Relaxed structures from a DFT study of a Ga vacancy near the interface of Al2O3 on In0.5Ga0.5As(110)

They can include metastable forms and reference structures, such as a clean host or a free molecule. Learned potentials proposed many of the starting structures, and made any amorphous part.

A periodic cell (Al60As54Ga29H4In24O90, charge -2, net moment 1 μB), relaxed in r2SCAN:
261
Lattice="11.849 0 0 0 12.4576 0 0.4713 -0.3127 30.4117" pbc="T T T"
As 1.678 4.149 0.116
As 1.615 8.238 0.175
As 7.348 8.307 0.21
As 1.661 0.021 0.28
As 7.771 4.193 0.46
Ga 3.117 6.213 0.498
Ga 9.041 1.972 0.684
Ga 8.867 6.481 0.705
Ga 8.932 10.066 0.764
Ga 2.703 10.311 0.814
As 7.715 12.322 0.79
Ga 2.797 2.135 0.868
H 8.513 12.383 2.079
In 0.238 4.143 2.353
In 0.246 8.26 2.444
In 6.025 8.256 2.508
In 0.199 12.417 2.495
As 4.46 2.138 2.638
As 10.485 2.059 2.598
In 6.155 4.172 2.616
As 4.442 6.179 2.61
As 10.434 6.213 2.57
As 4.305 10.281 2.65
As 10.444 10.298 2.657
In 5.796 12.382 2.667
As 1.672 4.177 4.591
As 7.656 8.22 4.594
As 1.707 8.289 4.634
As 7.57 12.37 4.608
Ga 3.009 2.084 4.682
As 7.789 3.977 4.679
Ga 9.039 6.128 4.683
Ga 3.083 6.21 4.663
Ga 8.984 10.318 4.713
Ga 2.946 10.446 4.747
As 1.548 0.069 4.757
Ga 9.242 1.801 4.808
In 11.332 0.882 6.585
In 6.058 0.029 6.736
As 4.434 2.092 6.747
In 11.909 3.77 6.704
In 6.101 4.131 6.706
As 10.436 6.079 6.729
As 4.458 6.196 6.711
In 6.027 8.288 6.659
In 11.879 8.325 6.66
As 4.447 10.395 6.721
As 10.454 10.595 6.678
As 1.555 0.061 8.537
As 9.325 1.778 8.652
As 1.731 4.164 8.749
Ga 8.985 6.184 8.742
As 1.688 8.319 8.72
As 7.665 8.291 8.725
Ga 9.056 10.341 8.684
Ga 2.977 10.462 8.706
Ga 3.021 2.041 8.812
As 7.676 4.107 8.806
Ga 3.062 6.24 8.751
As 7.668 -0.058 8.865
As 4.446 10.386 10.732
In 0.203 -0.067 10.757
In 11.966 4.108 10.799
In 6.038 4.162 10.829
As 4.448 6.239 10.804
In 6.053 8.302 10.791
In 11.966 8.274 10.817
As 10.364 10.357 10.803
In 6.01 0.025 10.917
As 10.374 1.976 10.899
As 4.427 2.086 10.889
As 10.362 6.187 10.854
Ga 3.088 6.204 12.836
Ga 3.173 10.351 12.824
Ga 8.934 10.37 12.813
As 1.764 -0.064 12.893
Ga 8.932 2.057 12.939
As 1.74 4.111 12.912
Ga 8.999 6.196 12.921
As 1.75 8.295 12.885
As 7.612 8.259 12.92
As 7.581 -0.005 13.015
Ga 3.11 2.033 12.983
As 7.584 4.147 12.982
In 11.857 -0.09 14.824
As 10.266 10.315 14.847
As 10.455 2.076 14.92
In 11.962 8.358 14.93
As 4.576 10.408 14.861
In 12.047 4.13 15.01
As 4.359 6.183 14.96
As 10.438 6.204 14.979
In 6.004 8.229 15.005
As 4.443 2.006 15.148
In 5.978 4.104 15.081
In 6.239 0.006 15.311
Ga 2.614 6.466 16.683
Ga 3.036 10.339 16.732
As 1.587 -0.082 16.923
Ga 8.935 10.289 16.917
Ga 2.798 2.026 17.01
As 7.901 3.883 16.955
Ga 9.028 6.058 16.982
Ga 9.539 1.861 17.209
As 7.572 8.082 17.154
As 1.399 8.505 17.153
As 1.492 4.26 17.318
As 7.834 0.017 17.449
H 4.005 10.484 17.981
H 7.191 3.982 18.292
O 3.592 6.615 18.325
O 10.339 9.96 18.284
O 10.785 2.773 18.437
O 3.408 1.422 18.905
O 9.98 5.518 18.855
O 10.457 0.431 19.098
O 4.989 4.034 19.14
Al 11.325 4.386 19.059
Al 10.997 11.307 19.208
Al 2.107 0.119 19.285
Al 3.792 5.251 19.392
Al 3.869 7.817 19.578
Al 7.047 8.415 19.605
O 5.165 9 19.572
Al 9.749 9.07 19.72
O 8.055 9.844 19.678
O 0.805 11.145 19.734
O 8.77 7.63 19.883
Al 11.157 1.781 19.957
Al 4.028 2.65 19.999
O 6.276 11.534 20.066
O 2.787 4.051 20.238
O 1.108 1.335 20.275
Al 9.013 5.994 20.256
Al 4.861 10.586 20.325
O 3.207 11.256 20.259
O 5.944 2.266 20.42
Al 6.25 3.983 20.397
O 0.735 5.681 20.434
O 2.313 8.337 20.363
O 7.356 5.356 20.541
O 4.528 6.465 20.52
Al 1.898 10.079 20.545
O 10.944 3.575 20.724
O 11.302 8.507 20.663
Al 6.321 0.641 20.765
O 10.076 10.695 20.769
Al 8.116 11.167 20.759
Al 0.804 7.366 20.912
O 8.05 0.491 21.123
O 6.696 7.917 21.383
Al 1.672 4.583 21.503
Al 5.941 6.289 21.606
O 10.678 1.178 21.712
O 3.55 2.115 21.686
Al 1.856 1.753 21.806
O 5.452 4.468 21.921
O 9.839 5.895 21.879
Al 11.188 9.912 21.975
O 5.24 0.376 22.077
O 4.981 10.151 22.101
Al 9.016 1.377 22.242
Al 10.23 4.16 22.247
O 1.198 9.931 22.161
O 7.767 10.445 22.387
O 1.138 3.171 22.532
Al 6.459 9.222 22.543
O 8.751 3.113 22.61
O 2.634 5.405 22.73
O 0.579 7.052 22.726
O 1.418 0.465 22.971
Al 4.824 1.934 23.009
Al 10.638 7.112 23.016
Al 11.47 0.389 23.076
O 5.203 6.563 23.176
O 10.422 8.841 23.175
Al 4.759 11.569 23.243
O 11.04 11.204 23.296
Al 4.334 4.994 23.351
O 8.947 0.4 23.719
O 11.136 4.35 23.742
Al 1.977 9.63 23.727
O 2.902 8.145 23.828
O 6.458 1.928 23.887
Al 1.971 6.585 23.93
Al 7.967 11.345 23.942
Al 7.597 3.267 24.115
O 4.282 3.382 24.058
O 3.22 10.855 24.147
O 4.091 0.694 24.164
O 6.143 8.706 24.179
O 6.27 11.654 24.178
Al 0.476 2.96 24.33
O 11.187 1.523 24.391
Al 4.535 7.618 24.411
Al 2.346 0.531 24.504
O 6.926 4.726 24.648
O 10.136 6.681 24.639
Al 10.721 9.997 24.595
O 3.606 5.993 24.918
O 0.698 9.633 24.908
O 8.865 10.228 24.948
O 2.074 2.208 24.961
Al 9.497 1.244 25.246
Al 6.007 0.613 25.292
Al 11.245 5.301 25.29
O 8.822 2.891 25.352
O 0.915 6.369 25.404
Al 3.698 2.762 25.598
O 12.11 3.81 25.888
Al 6.562 8.484 25.9
O 7.733 0.438 25.969
Al 3.338 11.017 25.998
O 2.047 -0.236 26.051
O 7.534 6.986 26.067
O 4.831 8.144 26.128
Al 9.285 7.004 26.175
O 5.038 1.785 26.335
Al 6.861 5.285 26.283
O 4.962 11.454 26.288
O 10.778 10.296 26.357
Al 3.783 5.58 26.654
O 2.994 3.96 26.754
O 10.199 5.613 26.777
O 2.536 9.678 26.815
Al 0.661 9.919 26.769
Al 8.994 10.075 26.784
O 10.083 1.399 26.889
O 7.146 9.798 26.914
O 5.38 5.407 27.068
Al 8.996 3.032 27.165
Al 1.184 6.8 27.159
Al 1.33 3.644 27.316
O 9.459 8.35 27.288
O 2.906 6.938 27.432
O 7.746 4.297 27.48
Al 3.746 8.54 27.526
O 12.146 8.256 27.579
Al 7.951 0.327 27.744
Al 5.778 10.722 27.688
O 0.957 1.933 27.828
Al 1.768 0.269 27.891
O 0.736 5.262 27.963
O 0.517 11.39 27.96
O 9.089 11.437 27.969
Al 4.985 1.198 28.088
O 3.434 0.498 28.188
O 6.303 -0.136 28.291
Al 11.097 1.817 28.257
O 8.04 1.984 28.279
O 10.42 3.477 28.321
Al 10.851 5.187 28.382
O 4.754 9.571 28.462
Al 10.668 8.235 28.643
Al 10.74 11.443 28.795
Al 6.957 3.323 28.875
O 5.431 2.571 29.016
O 10.5 6.593 29.358
O 10.733 0.644 29.474
O 10.587 9.789 29.498
H 4.655 5.936 29.754

A periodic cell (Al60As54Ga29H4In24O90, charge +2, net moment 1 μB), relaxed in r2SCAN:
261
Lattice="11.849 0 0 0 12.4576 0 0.4713 -0.3127 30.4117" pbc="T T T"
As 1.648 4.129 0.116
As 1.612 8.222 0.157
As 7.335 8.261 0.162
As 1.627 12.43 0.286
As 7.812 4.147 0.409
Ga 3.083 6.192 0.46
Ga 9.06 1.901 0.607
Ga 8.881 6.461 0.638
Ga 8.918 10.024 0.705
Ga 2.76 2.094 0.812
Ga 2.728 10.287 0.761
As 7.725 12.279 0.777
H 8.535 12.299 2.057
In 0.213 4.13 2.315
In 6.099 4.17 2.44
In 0.278 8.215 2.408
In 6.045 8.207 2.444
As 10.435 6.202 2.534
In 0.16 12.344 2.456
As 10.486 2.024 2.595
As 4.452 2.115 2.585
As 4.419 6.162 2.562
As 4.39 10.249 2.574
As 10.442 10.23 2.617
In 5.822 12.387 2.628
Ga 8.939 2.01 4.541
As 1.686 4.108 4.546
Ga 3.055 2.048 4.638
As 7.659 4.117 4.561
Ga 3.13 6.145 4.642
Ga 9.046 6.187 4.598
As 1.753 8.211 4.595
As 7.63 8.23 4.565
Ga 8.999 10.294 4.619
As 1.723 12.397 4.592
As 7.594 12.375 4.606
Ga 3.073 10.304 4.658
As 10.326 2.009 6.623
In 0.124 4.098 6.644
In 6.063 4.069 6.626
In 0.138 8.236 6.641
In 0.129 -0.069 6.661
In 6.032 -0.037 6.684
As 4.439 2.027 6.704
As 4.473 6.148 6.726
As 10.382 6.166 6.692
In 6.08 8.224 6.68
As 4.474 10.313 6.704
As 10.383 10.317 6.674
As 1.726 -0.036 8.744
As 7.681 4.026 8.735
As 1.721 8.238 8.74
Ga 3.095 10.307 8.745
As 7.681 -0.002 8.752
Ga 3.094 2.029 8.773
As 9.193 2.011 8.825
As 1.695 4.06 8.755
Ga 9.085 6.143 8.795
Ga 3.082 6.153 8.768
As 7.704 8.237 8.766
Ga 9.081 10.338 8.758
As 4.535 10.339 10.74
As 4.507 6.133 10.786
In 6.086 8.223 10.826
In 11.996 8.235 10.834
As 10.433 10.441 10.825
In 6.068 0.02 10.865
In 0.196 0.136 10.857
As 4.417 2.022 10.893
In 12.013 3.834 10.896
In 6.084 4.025 10.865
As 10.442 6.032 10.882
Ga 3.144 6.153 12.84
Ga 3.187 10.32 12.792
Ga 8.989 10.341 12.835
As 1.785 -0.062 12.939
As 1.793 8.248 12.871
As 7.663 8.229 12.916
As 7.628 -0.022 12.975
As 1.783 4.058 12.974
As 7.617 4.143 13.005
Ga 9.069 6.179 12.959
Ga 3.161 2.005 13.06
Ga 8.773 2.049 13.431
As 4.596 10.385 14.806
In 11.999 8.325 14.933
As 10.285 10.267 14.862
In 11.881 12.299 14.885
As 4.401 6.173 14.962
As 10.454 6.187 15.013
In 6.049 8.214 15.016
As 10.514 2.029 15.082
In 12.062 4.131 15.068
As 4.493 2.007 15.176
In 6.03 4.107 15.18
In 6.228 -0.022 15.312
Ga 2.642 6.465 16.696
Ga 3.083 10.352 16.714
As 1.651 -0.073 16.911
Ga 8.915 10.24 16.925
Ga 2.818 2.058 17.037
As 7.953 3.817 17.01
Ga 9.03 6.016 17.038
As 1.444 8.527 17.126
As 7.572 8.056 17.166
As 1.521 4.279 17.326
As 7.804 -0.05 17.419
Ga 9.662 1.69 17.438
H 4.093 10.5 17.916
H 7.118 4.035 18.253
O 3.597 6.633 18.336
O 10.323 9.993 18.279
O 10.867 2.839 18.486
O 3.398 1.456 18.898
O 9.979 5.55 18.867
O 10.478 0.511 19.003
Al 11.36 4.467 19.148
O 4.987 4.06 19.15
Al 10.966 11.348 19.208
Al 2.104 0.138 19.294
Al 3.801 5.281 19.422
Al 3.855 7.842 19.593
Al 7.026 8.443 19.623
O 5.153 9.024 19.569
Al 9.731 9.098 19.719
O 8.041 9.871 19.679
O 0.779 11.189 19.717
O 8.747 7.656 19.857
Al 11.186 1.839 19.999
Al 4.023 2.679 20.004
O 6.26 11.563 20.065
O 2.77 4.082 20.236
O 3.187 11.262 20.221
O 1.111 1.357 20.284
Al 8.989 6.027 20.263
O 2.276 8.354 20.34
Al 4.849 10.609 20.332
O 5.932 2.287 20.42
Al 6.242 4.003 20.419
O 0.687 5.682 20.402
O 7.342 5.379 20.54
O 4.515 6.5 20.541
Al 1.864 10.1 20.528
O 11.274 8.54 20.651
Al 6.303 0.664 20.779
O 10.93 3.605 20.771
O 10.063 10.752 20.754
Al 8.082 11.186 20.777
Al 0.767 7.383 20.899
O 8.04 0.517 21.103
O 6.689 7.943 21.392
Al 1.655 4.604 21.509
Al 5.932 6.315 21.623
O 10.659 1.17 21.683
O 3.544 2.142 21.684
Al 1.858 1.775 21.819
O 5.439 4.493 21.93
O 9.81 5.931 21.88
Al 11.162 9.949 21.976
O 5.218 0.395 22.084
O 1.171 9.962 22.147
O 4.96 10.172 22.099
Al 9 1.395 22.238
Al 10.184 4.198 22.268
O 7.745 10.475 22.401
O 1.131 3.192 22.535
O 8.725 3.129 22.613
Al 6.439 9.246 22.556
O 2.616 5.437 22.722
O 0.552 7.066 22.704
O 1.408 0.486 22.972
Al 4.808 1.959 23.015
Al 10.613 7.145 23.015
Al 11.459 0.41 23.067
O 5.188 6.59 23.187
O 10.402 8.873 23.172
Al 4.736 11.587 23.244
O 11.016 11.232 23.3
Al 4.317 5.022 23.359
O 8.923 0.423 23.715
O 11.118 4.384 23.736
Al 1.945 9.655 23.715
O 2.873 8.173 23.826
O 6.433 1.945 23.897
Al 1.949 6.611 23.922
Al 7.935 11.375 23.965
Al 7.571 3.285 24.119
O 4.258 3.406 24.059
O 3.194 10.877 24.139
O 4.075 0.72 24.173
O 6.115 8.736 24.188
O 6.233 11.665 24.196
Al 0.453 2.99 24.318
O 11.165 1.553 24.369
Al 4.509 7.649 24.412
Al 2.332 0.561 24.503
O 10.111 6.712 24.635
Al 10.694 10.025 24.602
O 6.899 4.744 24.654
O 3.584 6.021 24.921
O 0.675 9.67 24.91
O 2.046 2.232 24.976
O 8.841 10.251 24.962
Al 9.49 1.267 25.232
Al 5.974 0.639 25.29
Al 11.217 5.333 25.279
O 8.803 2.906 25.351
O 0.891 6.393 25.395
Al 3.68 2.788 25.598
O 12.071 3.835 25.877
Al 6.537 8.511 25.905
O 7.701 0.444 25.962
Al 3.314 11.013 25.974
O 2.045 -0.211 26.051
O 7.505 7.011 26.071
O 4.803 8.18 26.136
Al 9.254 7.03 26.166
Al 6.832 5.311 26.284
O 4.916 11.471 26.322
O 5.005 1.8 26.354
O 10.754 10.316 26.376
Al 3.768 5.608 26.654
O 2.978 3.986 26.755
O 10.178 5.645 26.773
O 2.504 9.703 26.828
Al 0.638 9.943 26.767
Al 8.963 10.094 26.792
O 10.072 1.404 26.883
O 7.115 9.818 26.938
O 5.36 5.431 27.09
Al 1.169 6.816 27.144
Al 8.969 3.047 27.153
Al 1.309 3.668 27.27
O 9.431 8.367 27.297
O 2.885 6.959 27.445
O 7.718 4.309 27.478
Al 3.72 8.563 27.527
O 12.135 8.274 27.585
Al 7.902 0.334 27.729
Al 5.738 10.732 27.709
Al 1.748 0.316 27.82
O 0.933 1.97 27.824
O 0.726 5.273 27.959
O 0.484 11.456 27.962
O 9.059 11.462 27.987
Al 4.949 1.213 28.099
Al 11.075 1.85 28.237
O 6.267 -0.124 28.315
O 3.377 0.564 28.267
O 8.016 1.988 28.267
O 10.387 3.498 28.32
Al 10.841 5.201 28.356
O 4.708 9.587 28.505
Al 10.654 8.248 28.621
Al 6.927 3.324 28.84
Al 10.71 11.476 28.779
O 5.409 2.573 29.051
O 10.496 6.6 29.362
O 10.684 0.708 29.506
O 10.572 9.807 29.495
H 4.649 5.887 29.75

A periodic cell (Al60As54Ga29H4In24O90, charge +3), relaxed in r2SCAN:
261
Lattice="11.849 0 0 0 12.4576 0 0.4713 -0.3127 30.4117" pbc="T T T"
As 1.659 4.137 0.097
As 1.615 8.224 0.141
As 7.331 8.263 0.146
As 1.642 12.441 0.269
As 7.813 4.147 0.401
Ga 3.087 6.2 0.442
Ga 9.06 1.902 0.592
Ga 8.877 6.463 0.622
Ga 8.913 10.025 0.69
Ga 2.741 10.292 0.719
Ga 2.779 2.105 0.786
As 7.727 12.281 0.77
H 8.541 12.301 2.048
In 0.215 4.133 2.284
In 6.101 4.176 2.421
In 0.281 8.221 2.385
In 6.04 8.213 2.42
In 0.167 12.349 2.427
As 4.422 6.166 2.547
As 10.442 6.206 2.511
As 4.392 10.257 2.548
As 10.493 2.027 2.579
As 4.457 2.122 2.579
As 10.449 10.237 2.596
In 5.824 12.394 2.607
Ga 8.941 2.019 4.513
As 1.689 4.115 4.525
As 7.665 4.125 4.543
As 7.643 8.24 4.532
Ga 3.053 2.056 4.619
Ga 3.133 6.151 4.618
Ga 9.048 6.196 4.56
As 1.764 8.219 4.573
Ga 3.078 10.314 4.627
Ga 9.003 10.306 4.585
As 1.726 12.405 4.572
As 7.598 12.385 4.586
In 0.112 -0.061 6.617
As 10.319 2.016 6.611
In 0.102 4.108 6.595
In 6.073 4.068 6.604
In 0.159 8.246 6.616
In 6.095 8.237 6.632
As 10.391 10.315 6.644
In 6.044 -0.015 6.661
As 4.433 2.036 6.698
As 4.502 6.159 6.691
As 10.39 6.187 6.66
As 4.501 10.323 6.662
As 1.769 -0.04 8.674
As 7.691 0.012 8.735
As 7.693 4.017 8.718
As 1.745 4.086 8.674
Ga 3.137 6.189 8.727
Ga 9.067 6.154 8.725
As 1.739 8.249 8.723
As 7.687 8.241 8.74
Ga 3.146 10.3 8.7
Ga 9.065 10.335 8.694
Ga 3.134 2.036 8.795
As 9.212 2.014 8.821
As 4.544 10.345 10.733
As 4.518 6.14 10.781
In 6.094 8.232 10.818
In 12.015 8.251 10.823
As 10.349 10.351 10.816
In 0.444 12.062 10.838
In 6.093 0.011 10.854
As 4.456 2.03 10.889
In 6.111 4.049 10.856
In 0.446 4.439 10.869
As 10.355 6.151 10.877
Ga 3.233 10.311 12.816
Ga 3.192 6.177 12.866
As 7.644 8.232 12.927
As 1.808 8.253 12.868
Ga 8.968 10.337 12.89
As 1.81 -0.074 12.992
As 7.626 -0.017 12.978
Ga 3.195 2.006 13.03
As 1.815 4.074 13.021
As 7.616 4.151 13.014
Ga 9.05 6.194 13.022
Ga 8.747 2.054 13.466
As 4.617 10.383 14.829
In 12.018 8.33 14.936
As 10.287 10.257 14.886
In 11.862 12.297 14.92
As 4.412 6.185 14.989
As 10.458 6.204 15.038
In 6.058 8.219 15.047
As 10.506 2.03 15.088
In 12.037 4.137 15.093
As 4.485 2.016 15.169
In 6.029 4.114 15.195
In 6.229 -0.011 15.323
Ga 2.638 6.463 16.715
Ga 3.086 10.353 16.723
As 1.66 -0.069 16.91
Ga 2.812 2.065 17.047
As 7.951 3.818 17.015
Ga 8.906 10.24 16.955
Ga 9.028 6.017 17.068
As 1.446 8.532 17.131
As 7.576 8.058 17.184
As 1.517 4.279 17.328
As 7.801 -0.043 17.428
Ga 9.668 1.687 17.462
H 4.1 10.507 17.916
H 7.106 4.044 18.248
O 10.32 9.997 18.289
O 3.591 6.632 18.35
O 10.87 2.844 18.493
O 3.392 1.463 18.893
O 9.972 5.553 18.873
O 10.48 0.515 19.005
O 4.99 4.064 19.157
Al 11.355 4.473 19.171
Al 10.962 11.35 19.225
Al 2.102 0.138 19.303
Al 3.81 5.286 19.442
Al 3.853 7.845 19.607
Al 7.022 8.448 19.643
O 5.151 9.028 19.575
Al 9.73 9.099 19.732
O 8.041 9.876 19.685
O 0.781 11.192 19.713
O 8.742 7.657 19.862
Al 11.184 1.842 20.012
Al 4.022 2.681 20.009
O 6.259 11.564 20.071
O 2.767 4.086 20.235
O 3.185 11.262 20.221
O 1.11 1.358 20.287
Al 8.982 6.03 20.276
O 2.269 8.355 20.34
Al 4.847 10.612 20.345
O 5.927 2.285 20.423
Al 6.241 4.001 20.434
O 0.678 5.676 20.403
O 7.339 5.378 20.546
Al 1.86 10.102 20.535
O 4.517 6.507 20.553
O 11.271 8.54 20.655
Al 6.299 0.664 20.792
O 10.918 3.604 20.778
O 10.063 10.753 20.763
Al 8.075 11.186 20.791
Al 0.761 7.38 20.906
O 8.038 0.518 21.107
O 6.687 7.945 21.404
Al 1.655 4.603 21.515
Al 5.932 6.316 21.638
O 10.656 1.166 21.687
O 3.539 2.142 21.684
Al 1.854 1.775 21.826
O 5.435 4.495 21.938
O 9.806 5.931 21.887
Al 11.159 9.947 21.989
O 5.207 0.391 22.088
O 4.954 10.17 22.107
Al 8.996 1.395 22.245
O 1.167 9.963 22.152
Al 10.175 4.197 22.279
O 7.74 10.475 22.412
O 1.126 3.192 22.536
O 8.718 3.129 22.618
Al 6.435 9.248 22.571
O 2.616 5.438 22.724
O 0.549 7.062 22.706
O 1.402 0.484 22.975
Al 4.8 1.957 23.021
Al 10.609 7.143 23.025
Al 11.454 0.407 23.075
O 5.186 6.591 23.198
O 10.397 8.87 23.179
O 11.012 11.23 23.31
Al 4.728 11.585 23.254
Al 4.316 5.022 23.372
O 8.92 0.421 23.72
O 11.115 4.382 23.742
Al 1.939 9.653 23.723
O 2.868 8.172 23.833
O 6.428 1.942 23.898
Al 1.946 6.609 23.929
Al 7.93 11.376 23.979
Al 7.562 3.283 24.126
O 4.252 3.403 24.063
O 3.186 10.877 24.144
O 4.069 0.72 24.181
O 6.106 8.737 24.201
O 6.226 11.663 24.202
Al 0.448 2.988 24.324
O 11.159 1.554 24.373
Al 4.504 7.65 24.423
Al 2.325 0.558 24.508
O 10.104 6.708 24.641
Al 10.687 10.023 24.612
O 6.886 4.74 24.658
O 3.579 6.02 24.928
O 0.668 9.667 24.916
O 2.041 2.23 24.979
O 8.835 10.248 24.971
Al 9.486 1.266 25.236
Al 5.969 0.639 25.293
Al 11.211 5.33 25.285
O 8.796 2.905 25.356
O 0.886 6.39 25.399
Al 3.675 2.784 25.603
O 12.064 3.832 25.883
Al 6.531 8.508 25.917
O 7.695 0.438 25.964
Al 3.307 11.011 25.981
O 2.038 -0.213 26.056
O 7.497 7.007 26.078
O 4.797 8.178 26.149
Al 9.245 7.025 26.17
Al 6.823 5.308 26.289
O 4.909 11.466 26.331
O 5.004 1.8 26.36
O 10.748 10.314 26.388
Al 3.763 5.605 26.662
O 2.974 3.983 26.76
O 10.17 5.641 26.777
O 2.498 9.7 26.835
Al 0.634 9.941 26.773
Al 8.954 10.09 26.8
O 10.064 1.401 26.887
O 7.107 9.813 26.951
O 5.354 5.423 27.101
Al 1.165 6.813 27.146
Al 8.961 3.045 27.158
Al 1.305 3.666 27.273
O 9.424 8.363 27.301
O 7.71 4.306 27.482
O 2.88 6.956 27.453
Al 3.712 8.561 27.537
O 12.131 8.27 27.588
Al 7.895 0.33 27.731
Al 5.729 10.728 27.72
Al 1.743 0.316 27.822
O 0.929 1.969 27.829
O 0.721 5.271 27.963
O 0.481 11.456 27.967
O 9.051 11.459 27.993
Al 4.946 1.209 28.103
Al 11.072 1.849 28.236
O 6.261 -0.128 28.323
O 3.373 0.565 28.269
O 8.005 1.985 28.269
O 10.38 3.494 28.327
Al 10.836 5.197 28.356
O 4.694 9.588 28.524
Al 10.65 8.246 28.619
Al 6.915 3.322 28.839
Al 10.705 11.474 28.772
O 5.4 2.565 29.068
O 10.493 6.597 29.364
O 10.681 0.707 29.507
O 10.569 9.806 29.493
H 4.663 5.897 29.743
